Simulation summary

Al3O3N (R-3m), at 600 K
functional: r2SCAN
cutoff frequency for 50% of the phonon heat transport in 100 nm grains: 185 cm-1
cutoff frequency for 90% of the phonon heat transport in 100 nm grains: 467 cm-1

D022 tantalum trialuminide (I4/mmm), holes
functional: HSE06+SOC
maximum power factor divided by relaxation time at 300 K: 11 ×10¹⁰ W/(m K² s)
maximum power factor divided by relaxation time at 600 K: 15 ×10¹⁰ W/(m K² s)
maximum power factor divided by relaxation time at 900 K: 17 ×10¹⁰ W/(m K² s)